Computed values

Within r2SCAN+rVV10 with HSE06 band edges, a Sr monovacancy (VSr) in tetragonal Sr4As2O (space group #139) (Wyck. 4c, x/a = 0, y/b = 0.5, z/c = 0) (remark: further charges may be stable) is found to have a (−1/−2) defect level above the top of the valence band of 0.42 eV and a (−1/−2) defect level below the bottom of the conduction band of 1.41 eV.
Within DFT-HSE06, Zn on Cu's site in CuPN2 (space group I-42d) is found to have a (+1/0) defect level above the top of the valence band of 3.23 eV and a (+1/0) defect level below the bottom of the conduction band of 0.05 eV.
Within r2SCAN with HSE06 band edges, Sb vacancy in WSb2O6 (space group P-1) (site 2i at 0.42 0.37 0.33) is found to have a (+1/−1) defect level above the top of the valence band of 0.96 eV, a (+1/−1) defect level below the bottom of the conduction band of 1.48 eV, a (−1/−3) defect level above the top of the valence band of 1.22 eV and a (−1/−3) defect level below the bottom of the conduction band of 1.23 eV.
Mo-site Nb (NbMo) in tetragonal BaMo4O16P2 (space group #121) was studied in DFT-HSE06, where its (+1/0) defect level above the top of the valence band equals 0.77 eV, its (+1/0) defect level below the bottom of the conduction band equals 2.45 eV, its (0/−1) defect level above the top of the valence band equals 2.33 eV and its (0/−1) defect level below the bottom of the conduction band equals 0.88 eV.